Simulation summary

HfMoN2 (P-6), +2% uniaxial strain along [0001] / MACE-MPA-0 (machine-learned potential) / strain energy Es: 3.366 meV atom⁻¹ / σ (uniaxial, tension positive): 4.505 GPa
CsTlBr3 (Pm-3m), +3% uniaxial strain along [110], other dimensions held / PET-OMAD-S (machine-learned potential) / strain energy Es: 3.262 meV atom⁻¹ / σ (uniaxial, tension positive): 0.902 GPa
Ge2TeSe, free-standing 2D crystal, uniaxial Δa/a0 = +2% at fixed transverse dimensions, with a the shortest lattice vector / PET-OMat-S (machine-learned potential) / strain energy Es: 2.154 meV atom⁻¹ / uniaxial stress as force per unit width (positive for tension): 0.731 N/m
half-Heusler TaFeSb (F-43m), +0.5% biaxial strain in the (001) plane / PET-OMat-S (machine-learned potential) / strain energy Es: 0.944 meV atom⁻¹ / average in-plane stress (tensile positive): 1.755 GPa
CoNiSi2 (P21), -2.4% uniaxial strain along [100] / PET-OMAD-S (machine-learned potential) / strain energy Es: 4.848 meV atom⁻¹ / σ (uniaxial, tension positive): -6.195 GPa
Hf2GeSiO8 (I-4, No. 82), +3% biaxial (110) strain at constant perpendicular cell length / MACE-MPA-0 (machine-learned potential) / strain energy Es: 25.86 meV atom⁻¹ / average in-plane stress (tensile positive): 12.39 GPa
β-Si3N4, uniaxially strained by +1.6% along [0001] / PBE / strain energy Es: 3.997 meV atom⁻¹ / σ (uniaxial, tension positive): 7.482 GPa
CuAu-ordered Ga2PAs, +1.6% biaxial (001) strain at constant perpendicular cell length / GFN1-xTB (tight binding) / strain energy Es: 4.967 meV atom⁻¹ / average in-plane stress (tensile positive): 2.081 GPa